Calculated properties

According to DD-r2SCANH, tetragonal strontium dibromide [P4₂/mnm] (on the lattice of CaBr2) has a calculated band gap of 7.50 eV. At the PET-OMat-S (machine-learned potential) level, MgZn3O4 [P-4m2] (+3% biaxial strain in the (001) plane, other dimensions held) shows an energy relative to the unstrained cell of 17.36 meV/atom and a mean in-plane stress, positive in tension of 7.062 GPa. According to PET-OMAD-S (machine-learned potential), rhombohedral AgCaGaPd [R3m] has a formation energy of -0.49 eV/atom. At the M08-HX level, AlNbO4 [I-4m2] (+2% biaxial strain in the (001) plane, other dimensions held) shows a calculated smallest direct gap of 6.404 eV. According to PET-OMat-S (machine-learned potential), monoclinic Ca₂HN₂ [C2/c] has a lowest optical phonon at the zone centre (negative if imaginary) of 146.6 cm⁻¹. According to MACE-MPA-0 (machine-learned potential), rhombohedral CSnTa₂ [R3̄m] has a bulk modulus of 183 GPa. At the HSE06 hybrid DFT level, orthorhombic Cu₂GeSnTe₄ [Fmm2] (on the lattice of Na2SnGeTe4) (remark: doubtful) shows a calculated band gap of 0.39 eV. According to r2SCAN meta-GGA, antiperovskite InNTi₃ (-2% biaxial strain in the (001) plane) has a density of 6.198 g/cm³, a mean distance to the nearest neighbour of 2.243 Å, a shortest distance from N to its first shell of neighbours of 2.049 Å, a longest distance from N to its first shell of neighbours of 2.174 Å and a strain normal to the (001) plane of 3.978 %. Measurements on unstrained InNTi3 (cubic, Pm-3m) find a density of 6.15 g/cm³ (X-ray density). According to AM05, CuAl2-type NiTa₂ (+3% biaxial strain in the (001) plane) has a density of states within about 0.2 eV of the Fermi level of 0.967 states/eV per atom, an energy relative to the unstrained cell of 34.36 meV/atom and a mean in-plane stress, positive in tension of 11.70 GPa. According to GFN1-xTB (tight binding), Al5PAs4 [Imm2] has a bulk modulus of 68 GPa. According to r2SCAN meta-GGA, Mg5SSe4 [Immm] (+3.6% uniaxial strain along [010], other dimensions held) has an energy relative to the unstrained cell of 8.913 meV/atom and a uniaxial stress, positive in tension of 3.779 GPa. At the DFT (PBEsol) level, monoclinic AgSe [C2/m] shows a density of states within about 0.4 eV of the Fermi level of 0.429 states/eV per atom. According to HSE06+D3(BJ), rhombohedral CaP₄Sr₇ [R3m] has a density of states within about 0.4 eV of the Fermi level of 0.412 states/eV per atom, a shear modulus (Hill average) of 9.99 GPa, a Young's modulus (Hill average) of 25.65 GPa, a highest zone-centre vibration of the computed cell of 275.9 cm⁻¹, an energy of mixing from Sr2P and Ca2P in the R-3m structure of 1.417 meV/atom and a Poisson's ratio (Hill average) of 0.284. According to SevenNet-l3i5 (machine-learned potential), hexagonal C₃Cd₃Se [P6̄m2] has a volume of 17.0 Å³/atom. According to rSCAN, tetragonal Cd₃O₄Zn [I4/mmm] (remark: doubtful: it includes the strain energy of another functional's geometry) has a formation energy of -1.30 eV/atom. At the r2SCAN meta-GGA level, monoclinic Al₃AsGaN₃ [Pm] (remark: without LO-TO splitting) shows a highest zone-center phonon of 724 cm-1.